Computed values

- Rb2NiMnCl6 (R-3m): r2SCAN+U+rVV10 on-site magnetic moment m_Mn 4.42 μB
- Pa2Pu3ZrN6 (No. 12): DFT-r2SCAN on-site magnetic moment m_Pa 0.08 μB, on-site magnetic moment m_Zr -0.05 μB
- Ce5Si3 (No. 193): DFT-r2SCAN on-site magnetic moment m_Si -0.10 μB
- NaCaPuCl6 (P-31c): r2SCAN+rVV10 on-site magnetic moment m_Pu 4.71 μB
- FeGe (I4/mmm): DFT-r2SCAN on-site magnetic moment m_Fe 2.55 μB, on-site magnetic moment m_Ge -0.06 μB; vs experiment: FeGe (hexagonal, P6/mmm): ordered moment 1.67 μB (for Fe, 4.2 K)
- Rh4PdPt5 (No. 123): DFT-r2SCAN on-site magnetic moment m_Pd 0.32 μB
- C8H16CuN8Pt (No. 2): r2SCAN+rVV10 on-site magnetic moment m_Cu 0.64 μB
- MnNi5Zn4 (No. 123): DFT-r2SCAN on-site magnetic moment m_Mn 3.66 μB